With HISS, we obtain for O_i near the a-HfO₂/a-In₂O₃ interface (1.1 Å into the amorphous In2O3 from interface 2, bonded to 2 In + 1 O at charge +2, bonded to 1 Hf + 3 In at charge -2) (remark: one site in one model; one charge is only metastable; the glass itself may hold the carrier; includes a wider rearrangement of the stack; the defect moves or rebonds away from this site; not converged with the cell's size; its depth differs with its charge; the same calculation in HSE06 missed its lab check) a (+2/+1) charge transition level above the VBM of amorphous In₂O₃ of 3.01 eV.

With RPBE//rev-vdW-DF2, we obtain for SiCl on the Si-terminated (110) surface of Mo₃Si precovered with 8.9 C/nm² (simulation cell of 1.35 nm² in the surface plane) (remark: the same calculation in rev-vdW-DF2 missed its lab check on clean surfaces; the surface itself rearranges; the layer rearranges into a higher form than its reference, and a lower one may exist; may include a further rebuilding of the surface; the clean surface was searched harder than the layer) a shift in adsorption energy vs. the clean surface (positive if weaker) of 0.71 eV.